Simulation summary

monoclinic In2Al3GaAs4P2 [Cm] | PBEsol | ΔEf -0.33 eV atom⁻¹
tetragonal Sr3Ga2Se6 [I4/mmm] | HSE06 | ΔEf -1.36 eV atom⁻¹
monoclinic InBr3 [C2/m] | SCAN+rVV10 | ΔEf -1.17 eV atom⁻¹ [experiment: formation enthalpy = -1.111 eV/atom (298 K)]
monoclinic W2SnS5Te [Cm] | optPBE-vdW | ΔEf -0.49 eV atom⁻¹